Calculated properties

formula & symmetry & system & method & remark & result \\
\hline
Zr3Pd4Ge2Si2 & C2/m & Ga substituting for Si, 1 in 6 & PET-OMAD-S (machine-learned potential) & - & energy of substitution 0.48 eV \\
orthorhombic Ba2Ti2Fe2As4O & Fmmm, #69 & point defect S_As (next to 4 Ti), site fraction 1/12 & r2SCAN & - & unit-cell parameter a 5.651 Å; b 5.654 Å; c-axis lattice parameter 26.98 Å; mean distance between the dopant and its 4 nearest neighbours 2.630 Å; atomic volume change ΔΩ/Ω_0 -0.805 % \\
Ni3ZnSi2 & P6/mmm & neutral Zn vacancy, 36-atom cell, from the pure elements & PBEsol & - & formation energy E_f 1.94 eV \\
SiP & - & point defect V_P^{0} in a sheet, 64 atoms per supercell & HSE06 & - & calculated maximum bandgap in the neighbourhood of the Fermi energy 0.708 eV; calculated E_gap (HOMO-LUMO) 0.000 eV \\
monoclinic IrCo3Ni & Cm, #8 & - & PBEsol & - & total magnetic moment per atom 1.16 μB/atom \\
La2AsTe & R-3m & (11-20) surface, 11.0 Å film & HSE12 & - & E_vac − E_F 2.63 eV \\
CoNiCu3 & R3m & (11-20) surface, 5.0 Å film & HISS & - & E_vac − E_F 4.22 eV \\
monoclinic NbAs2 & C2/m, #12 & point defect Fe_As (8-fold site), site fraction 1/24 & r²SCAN+rVV10 & - & energy of substitution 2.74 eV \\
La2NiGaSi2 & Imm2 & (100) surface, 8.3 Å film & HSE06 & - & calculated bandgap energy 0.00 eV \\
rhombohedral Cd3Hg2SeTe4 & R3m, #160 & point defect V_Cd^{0} (next to 4 Te), 40 atoms per supercell & HSE06 & - & calculated maximum bandgap in the neighbourhood of the Fermi energy 0.552 eV; calculated E_gap (HOMO-LUMO) 0.000 eV \\
cubic Al & P4_132, #213 & point defect Ge_Al (site 1 of 2), site fraction 1/40 & HSE06 & doubtful: it includes the strain energy of another functional's geometry & energy of substitution 0.37 eV \\
ordered Sb2S0.5Te2.5 & - & point defect V_Te^{0} (site 5 of 5) in a sheet, 20-atom host supercell, chemical potentials taken from the elemental phases & rev-vdW-DF2 & doubtful: it includes the strain energy of another functional's geometry & formation energy E_f 1.16 eV \\